{"compound": "H-Si(100) (2×1, singly terminated dimer atoms) relative to a-SiO2 at a surface OH coverage of 4.1 nm⁻²", "system": "initial uptake of HfCl4 after the inhibitor butylphosphonic acid (100 Pa; a full layer wherever it stays), 10 Pa precursor partial pressure", "method": "transition-state theory on r2SCAN+rVV10 (no better than guessing on published processes)", "remark": "this method missed its lab check on sticking probabilities; first steps on ideal surfaces, not a film's selectivity; one patch of a glass that a learned potential made; the limits are for a further step that takes 1 s or no time; the slab has a lower form; this approach missed its lab check on selectivity; uptake on SiO2 may be too high", "log10 relative uptake rate (H-terminated Si vs. SiO2, 150 °C, lower limit)": -20.1, "log10 relative uptake rate (H-terminated Si vs. SiO2, 250 °C, lower limit)": -17.1, "log10 relative uptake rate (H-terminated Si vs. SiO2, 350 °C, lower limit)": -15.0, "upper limit of log10 selectivity (ratio of uptake rates) for H-terminated Si over SiO2 at 150 °C": -13.7, "upper limit of log10 selectivity (ratio of uptake rates) for H-terminated Si over SiO2 at 250 °C": -11.9, "upper limit of log10 selectivity (ratio of uptake rates) for H-terminated Si over SiO2 at 350 °C": -10.7}